With PBEsol, we obtain for ordered PdGe₀.₅Si₀.₅ (P4/mmm) a N(E) within ~0.2 eV of EF of 0.480 states/eV per atom, a Fermi velocity averaged over the Fermi surface of 6.626 10⁵ m/s, a modulus of rigidity (Hill average) of 10.68 GPa, a second-order elastic constant C11 of 189.7 GPa, a second-order elastic constant C12 of 128.1 GPa and a second-order elastic constant C13 of 117.6 GPa.

Calculations on Cr3Si-type Ti₃Pt with LAK (remark: doubtful: it includes the strain energy of another functional's geometry) yield a ΔHf of -0.64 eV atom⁻¹.

Calculations on Cd2SeTe (R3m) with PET-OMAD-S (machine-learned potential) yield an incompressibility of 44 GPa.

Calculations on marcasite-type ruthenium diphosphide (Pnnm) with PBE0 yield a calculated electronic band gap of 1.82 eV. In experiments on it, the optical gap is 1.0 eV (298 K, approximate, sintered sample, diffuse reflectance).

Calculations on AlBAs₂ (P4̄m2) (+0.5% strain applied along the [100] axis) with MACE-MPA-0 (machine-learned potential) yield a cell volume per atom of 18.6 A^3/atom.

Calculations on In₂AlN₂Sb (I4̄m2) with PBEsol yield a ΔHf of -0.29 eV atom⁻¹.

With PW91, we obtain for NaZnSb (sodium zinc antimonide) (P4/nmm) (biaxially strained by +1% in the (001) plane) a N(E) within ~0.2 eV of EF of 0.120 states/eV per atom.

With PBEsol, we obtain for ordered MgTe₀.₇₅Se₀.₂₅ (Cm) an incompressibility of 38 GPa.

With PET-MAD-S 1.6 (machine-learned potential), we obtain for InYAl₂N₄ (I4̄) a cell volume per atom of 13.3 A^3/atom.

Calculations on MoSi₂C₃ (P3m1) with PBE (remark: doubtful: it includes the strain energy of another functional's geometry) yield a ΔHf of 0.10 eV atom⁻¹.

Calculations on FeSi-type cobalt monosilicide (under 1.5 GPa) with HSEsol yield a calculated electronic band gap of 0.00 eV.

With PBEsol, we obtain for hexagonal close-packed lutetium (under 4 GPa) (remark: doubtful) a Fermi velocity averaged over the Fermi surface of 3.246 10⁵ m/s.